We ran ωB97M-V//ωB97X-D3(BJ) on the gas-phase dissociation GeCl2(OiPr) → GeCl(OiPr) + Cl (remark: not checked against measurements) and found that its 0 K bond dissociation energy is 1.80 eV.
When the gas-phase dissociation BuPO3H2 → CH3CH2CH2CH2P(O)OH + OH (parent molecule: butylphosphonic acid) is calculated with ωB97M-V//ωB97X-D3(BJ) (remark: not checked against measurements), the 0 K bond dissociation energy is 5.12 eV.
When the gas-phase dissociation TiCpCl → TiCl + Cp is calculated with r²SCAN-D4//ωB97X-D3(BJ) (remark: not checked against measurements), the 0 K bond dissociation energy is 4.44 eV.
We ran ωB97M-V//ωB97X-D3(BJ) on the gas-phase dissociation Si(nPr)(OMe)2 → Si(OMe)2 + nPr (remark: not checked against measurements) and found that its 0 K bond dissociation energy is 1.41 eV.
When the gas-phase dissociation W(O)Me → WO + CH3 is calculated with PBE0-D3(BJ)//ωB97X-D3(BJ) (remark: not checked against measurements; a ground state's spin is unsure), the 0 K bond dissociation energy is 2.92 eV.
We ran PBE0-D3(BJ)//ωB97X-D3(BJ) on the gas-phase dissociation AlF3(OMe2) → AlF2(OMe2) + F (remark: not checked against measurements) and found that its 0 K bond dissociation energy is 6.85 eV.
We ran B2GP-PLYP-D3(BJ)//ωB97X-D3(BJ) on the gas-phase dissociation ZnHEt → ZnH + C2H5 (remark: not checked against measurements) and found that its 0 K bond dissociation energy is 2.81 eV.
We ran PBE0-D3(BJ)//ωB97X-D3(BJ) on Zn(CF3) → Zn + CF3 (gas phase) (remark: not checked against measurements) and found that its 0 K bond dissociation energy is 0.68 eV.
When the gas-phase dissociation AsH2(SiMe3) → AsH(SiMe3) + H is calculated with r²SCAN-D4//ωB97X-D3(BJ) (remark: not checked against measurements), the 0 K bond dissociation energy is 3.05 eV.
We ran r²SCAN-D4//ωB97X-D3(BJ) on the gas-phase dissociation Ge(NHMe)(NEtMe) → Ge(NHMe) + NEtMe (remark: not checked against measurements) and found that its 0 K bond dissociation energy is 2.82 eV.
We ran ωB97M-V//ωB97X-D3(BJ) on the gas-phase dissociation MoCp(OH) → MoCp + OH (remark: not checked against measurements) and found that its 0 K bond dissociation energy is 5.34 eV.
We ran B2GP-PLYP-D3(BJ)//ωB97X-D3(BJ) on the gas-phase dissociation V(OMe)2 → V(OMe) + OCH3 (remark: not checked against measurements) and found that its 0 K bond dissociation energy is 4.95 eV.
We ran ωB97M-V//ωB97X-D3(BJ) on gas-phase WO2(OH) fragmenting into WO(OH) and atomic oxygen (remark: not checked against measurements) and found that its 0 K bond dissociation energy is 7.11 eV.
When the gas-phase dissociation BO(OH) → B(OH) + O is calculated with B2GP-PLYP-D3(BJ)//ωB97X-D3(BJ) (remark: not checked against measurements), the 0 K bond dissociation energy is 7.72 eV.
When the gas-phase dissociation TeCl(NHMe) → Te(NHMe) + Cl is calculated with CCSD(T)//ωB97X-D3(BJ) (remark: not checked against measurements), the 0 K bond dissociation energy is 2.76 eV.
When the unimolecular decomposition of H2S2 to 2 SH in the gas phase (parent molecule: disulfane) is calculated with CCSD(T)//ωB97X-D3(BJ) (remark: not checked against measurements), the 0 K bond dissociation energy is 2.62 eV.
When the gas-phase dissociation ScBr → Sc + Br is calculated with CCSD(T)//ωB97X-D3(BJ) (remark: not checked against measurements; includes a large, rough spin-orbit shift; a ground state's spin is unsure), the 0 K bond dissociation energy is 3.69 eV.
When the gas-phase dissociation Zn(tBu)2 → Zn(tBu) + tBu is calculated with ωB97M-V//ωB97X-D3(BJ) (remark: not checked against measurements), the 0 K bond dissociation energy is 2.38 eV.
When the gas-phase dissociation GeMe2Cl2 → GeMe2Cl + Cl is calculated with PBE0-D3(BJ)//ωB97X-D3(BJ) (remark: not checked against measurements), the 0 K bond dissociation energy is 4.23 eV.
We ran B2GP-PLYP-D3(BJ)//ωB97X-D3(BJ) on the gas-phase dissociation GeMe(OMe) → GeMe + OCH3 (remark: not checked against measurements) and found that its 0 K bond dissociation energy is 3.92 eV.
We ran ωB97M-V//ωB97X-D3(BJ) on the gas-phase dissociation MoCpF2 → MoCpF + F (remark: not checked against measurements; a ground state's spin is unsure) and found that its 0 K bond dissociation energy is 4.81 eV.
We ran B2GP-PLYP-D3(BJ)//ωB97X-D3(BJ) on the gas-phase dissociation Al(OiPr)3 → Al(OiPr)2 + OiPr (remark: not checked against measurements) and found that its 0 K bond dissociation energy is 5.04 eV.
We ran CCSD(T)//ωB97X-D3(BJ) on the gas-phase dissociation InEt3 → InEt2 + C2H5 (remark: not checked against measurements) and found that its 0 K bond dissociation energy is 2.48 eV.
We ran r²SCAN-D4//ωB97X-D3(BJ) on the gas-phase dissociation LaCl2(OMe) → LaCl2 + OCH3 (remark: not checked against measurements) and found that its 0 K bond dissociation energy is 4.74 eV.
When gas-phase AgCl(C2H4) fragmenting into Ag(C2H4) and atomic chlorine is calculated with PBE0-D3(BJ)//ωB97X-D3(BJ) (remark: not checked against measurements), the 0 K bond dissociation energy is 4.17 eV.
We ran ωB97M-V//ωB97X-D3(BJ) on the gas-phase dissociation W(CO)4(SMe2) → W(CO)3(SMe2) + CO (remark: not checked against measurements) and found that its 0 K bond dissociation energy is 1.89 eV.
We ran B2GP-PLYP-D3(BJ)//ωB97X-D3(BJ) on the gas-phase dissociation MoO2(NMe2) → MoO(NMe2) + O (remark: not checked against measurements) and found that its 0 K bond dissociation energy is 6.88 eV.
We ran B2GP-PLYP-D3(BJ)//ωB97X-D3(BJ) on the gas-phase dissociation GaMe2(nPr) → GaMe(nPr) + CH3 (remark: not checked against measurements) and found that its 0 K bond dissociation energy is 3.18 eV.
When the gas-phase dissociation HfCp2Cl → HfCpCl + Cp is calculated with ωB97M-V//ωB97X-D3(BJ) (remark: not checked against measurements; a ground state's spin is unsure; spin-contaminated), the 0 K bond dissociation energy is 4.52 eV.
We ran PBE0-D3(BJ)//ωB97X-D3(BJ) on the gas-phase dissociation AlHCl → AlH + Cl (remark: not checked against measurements) and found that its 0 K bond dissociation energy is 3.77 eV.
We ran PBE0-D3(BJ)//ωB97X-D3(BJ) on the gas-phase dissociation RuH2(CO)3 → RuH2(CO)2 + CO (remark: not checked against measurements) and found that its 0 K bond dissociation energy is 1.70 eV.
We ran B2GP-PLYP-D3(BJ)//ωB97X-D3(BJ) on the gas-phase dissociation MoCl3(NH2) → MoCl2(NH2) + Cl (remark: not checked against measurements) and found that its 0 K bond dissociation energy is 3.44 eV.